barium metaniobate in No. 55 by r2SCAN -> enthalpy of formation -3.12 eV/atom